We ran HSE06-D3(BJ)//r2SCAN+rVV10 on the reaction O-H* + InMe3 → O-InMe2* + CH4 (InMe3 = trimethylindium) at a full inhibitor layer of (dimethylamino)trimethylsilane (bound by SiMe3(NMe2) + H* → SiC3H9* + C2H7N; 2.5 per nm²), less one molecule per cell, on a-HfO₂ with an OH site density of 6.7 sites/nm² (1.19 nm² surface unit cell) (remark: not checked against measurements; one patch of a glass that a learned potential made) and found that its transition-state energy (relative to the separated reactants) is -0.40 eV, its activation barrier (from the adsorbed state) is 0.97 eV, its shift of the transition-state energy by the inhibitor (inhibited less uninhibited surface, each at its best site) is 0.44 eV, its reaction energy (from the separated reactants to the adsorbed products) is -1.10 eV and its reaction energy (from the separated reactants to the separated products) is -2.06 eV.

We ran rev-vdW-DF2//r2SCAN+rVV10 on the reaction C5H7N2* + H2 → IMe + H* at a full inhibitor layer of 1,3-dimethylimidazol-2-ylidene (bound by IMe → C5H7N2* + ½ H2; 3.4 per nm²) on bare TiN(100) (1.78 nm² cell) (remark: r2SCAN+rVV10 missed its lab check on layers' densities and losses) and found that its reaction energy (from the separated reactants to the adsorbed products) is 0.18 eV, its reaction energy (from the separated reactants to the separated products) is 1.74 eV and its desorption energy of the gaseous product is 1.56 eV.

When the reaction C6H15Si* + H2O → C6H16OSi + H* at a full inhibitor layer of butyl(dimethylamino)dimethylsilane (bound by SiMe2(nBu)(NMe2) + H* → SiC6H15* + C2H7N; 2.1 per nm²) on amorphous SiO2 with 4.1 OH per nm² (1.45 nm² cell, gas at 10 Pa) is calculated with transition-state theory on rev-vdW-DF2//r2SCAN+rVV10 (remark: r2SCAN+rVV10 missed its lab check on layers' densities and losses; a higher saddle may lie on the way; one patch of a glass that a learned potential made; the slab has a lower form), the Arrhenius activation energy of the reaction from the adsorbed state (250 °C) is 1.32 eV, the log10 of the rate constant of the reaction from the adsorbed state in s⁻¹ (250 °C) is -0.4, the log10 of the reverse rate constant in s⁻¹ (250 °C) is 0.6 and the log10 of the reaction probability per collision (250 °C) is -14.0.

When HfCl4 adsorbed on a full inhibitor layer of butyltrihydroxysilane (bound by Si(nBu)(OH)3 → SiC4H11O3* + ½ H2; 5.1 per nm²) on pristine Ru(0001) (A = 1.57 nm², P = 10 Pa) is calculated with transition-state theory on rev-vdW-DF2//r2SCAN+rVV10 (remark: not checked against measurements; with estimated vibrations), the log10 of the equilibrium fractional coverage by the intact molecule, ignoring reactions (250 °C) is -10.4.

When Si(NCO)4 adsorbed on a full inhibitor layer of aniline (bound by aniline → C6H6N* + ½ H2; 5.4 per nm²) on pristine Cu(111) (1.48 nm² surface unit cell) is calculated with rev-vdW-DF2//r2SCAN+rVV10 (remark: not checked against measurements), the molecular adsorption energy (negative if bound) is -0.38 eV.